formula, space group, case, functional, remark, result
ordered Cd0.5Zn0.5Te(1 1 0) slab, I-42d, 8.9 Å thick film, PBEsol, -, electron affinity 3.64 eV
B2 WMo, Pm-3m, -, PET-MAD-S 1.6 (machine-learned potential), -, volume 15.9 Å³/atom
ZrWSi2(0 1 0) slab, Pmc21, 14.9 Å thick film, r²SCAN, -, surface energy 1.89 J/m2
VSi3C4, P3m1, "point defect B_C (site 4 of 4), 1 in every 16 substituted", PBE, -, substitution energy 1.65 eV
orthorhombic platinum silicide(0 1 0) slab, Pnma, 3.6 Å thick film, r²SCAN, -, density of states within about 0.4 eV of the Fermi level 0.530 states/eV per atom
CdGeS2, Pm, -, MACE-MPA-0 (machine-learned potential), -, volume 21.4 Å³/atom
MoW2S5Se, -, "point defect Br_S (site 4 of 5) in a sheet, 1 in every 15 substituted", PBE, doubtful, ionization energy 4.51 eV
AlGaInSb3, Imm2, "neutral point defect Ga_In, 30-atom simulation cell", PBEsol, -, calculated gap between filled and empty levels 0.170 eV
Au4Pt, R-3m, "point defect Pb_Pt, 1 in every 7 substituted", SevenNet-l3i5 (machine-learned potential), -, substitution energy -0.17 eV
alpha-cristobalite germanium dioxide(0 0 1) slab, -, 7.2 Å thick film, PBE+D3(BJ), -, electron affinity 5.56 eV
ordered PtGe0.25Si0.75, Pm, "neutral point defect Si_Pt (site 4 of 4), 32-atom supercell, referenced to the pure elements", r2SCAN+D3(BJ), doubtful: it includes the strain energy of another functional's geometry, formation energy 3.18 eV
4H-silicon carbide(10-10) slab, P63mc, "5.3 Å slab, dangling bonds saturated with H", PET-OMAD-S (machine-learned potential), -, surface energy relative to the bulk and H2 molecules -0.030 J/m²
WSSe, Cm, -, PBE+D3(BJ), -, lattice constant a 25.59 Å; lattice constant b 3.214 Å; lattice constant c 5.562 Å; β of the conventional cell 102.4 °
Sn2SiGeSe8, P-1, -, r²SCAN, doubtful: it includes the strain energy of another functional's geometry, formation energy -0.11 eV/atom
B4PN3, -, sheet, LDA, -, mean in-plane Young's modulus of the sheet 217.7 N/m
GeSb2Se2Te2, R3m, -, rev-vdW-DF2, -, lattice constant a 4.147 Å; lattice constant c 40.10 Å
ordered Ga0.5Al0.5As, -, "slab cut parallel to the (11-20) plane, around 10 Å thick, {110} surface in the parent cubic setting, substitutional P on the outermost As sites", PBE, -, electron affinity 4.42 eV
NaAg2Cu3Cl6, P31m, -, PBEsol, -, mean electron effective mass 0.25 m_e
AlGaCl6, C2, -, LDA, doubtful, mean electron effective mass 0.87 m_e
Ga4AlInAs6, P3m1, -, PET-MAD-S 1.6+D3(BJ) (machine-learned potential), -, shear modulus (Hill average) 37.03 GPa; Young's modulus (Hill average) 93.40 GPa; elastic constant C11 118.4 GPa; elastic constant C12 44.17 GPa; elastic constant C13 29.52 GPa; elastic constant C33 143.5 GPa
ZrSSe, P3m1, "isolated sheet, 1-layer", HSE06, doubtful, electron affinity 4.91 eV
orthorhombic bismuth trifluoride(0 1 0) slab, -, 7.2 Å thick film, HSE06@PBE, -, calculated band gap 5.89 eV
NbCrS4, -, isolated sheet, HSEsol, -, net magnetic moment 0.49 μB/atom
Zn2SiGeP4, I-4, -, revPBE, -, volume 20.3 Å³/atom
Hg3Cd3Se2Te4, P1, "point defect Sb_Se (site 1 of 2), 1 in every 4 substituted", r2SCAN+D3(BJ), -, calculated gap between filled and empty levels 0.000 eV
B2 NiAl, Pm-3m, "(110) surface, 14.3 Å film", LDA, -, density of states within about 0.2 eV of the Fermi level 0.511 states/eV per atom
MgFeB4, P6/mmm, -, LDA, doubtful: it includes the strain energy of another functional's geometry, formation energy -0.06 eV/atom
niobium indium carbide MAX phase, -, "point defect N_C, 1 in every 8 substituted", r²SCAN, -, substitution energy -0.65 eV
GaBAs2, R3m, "(11-20) surface, 3.7 Å film", PBEsol, -, electron affinity 4.13 eV
AlPtCo2, Pmmm, -, EAM (force field), -, volume 13.2 Å³/atom
ordered GaSb0.25P0.75, P-43m, "point defect Se_P, 1 in every 12 substituted", PBE, -, calculated widest gap near the Fermi level 0.228 eV; calculated gap between filled and empty levels 0.000 eV
PdPtTe4(0 0 1) slab, P21/c, 13.3 Å thick film, PBE, -, work function 4.04 eV